## pristine Cu(111), bis(ethylcyclopentadienyl)ruthenium adsorbed on a full inhibitor layer of iodoethane (bound by EtI → C2H5* + I*; 2.7 per nm²), 1.48 nm² surface unit cell
transition-state theory on rev-vdW-DF2//r²SCAN+rVV10 results
remark: not checked against measurements; with estimated vibrations
log10 of the rate constant of molecular desorption in s⁻¹ (150 °C): 11.9

## Si0.5Ge0.5(100)-(2×1), with one H on each dimer atom, band of the symmetric Mo-O stretch of O bonded to Mo (one mode per cell) at the reacting site after the step Si-H* + MoO2Cl2 → Si-MoO2Cl* + HCl, 1.2 nm² cell
r²SCAN+rVV10 results
remark: one random arrangement of the alloy; the product may have lower forms
harmonic wavenumber: 1009 cm-1
harmonic wavenumber with D in place of H: 1009 cm-1

## t-Hf$_{0.25}$Zr$_{0.75}$O$_2$:Y (P42/nmc) with 12.5% Y on the cation sublattice and 3.12% charge-compensating V_O on the O sublattice, unstressed, disorder represented by a single Zr$_{21}$Hf$_7$Y$_4$O$_{62}$ quasirandom cell
r²SCAN+rVV10 results
remark: the tetragonal cell is distorted, and is tetragonal only on average
mean Bader charge of Y: 2.26 e
mean Bader charge of Zr: 2.69 e
mean Bader charge of Hf: 2.73 e
mean Bader charge of O: -1.37 e

## V_O in low-density a-InGaZnO$_4$ (4.75 g/cm³), 168-atom cell, configuration 4, Fermi energy at the conduction band edge, ½O$_2$ reference
DD-PBE0 results
remark: a learned potential made the glass; not checked against measurements; corrected for the glass's own relaxation
lowest formation energy plus long-range migration barrier (charge +2): 5.56 eV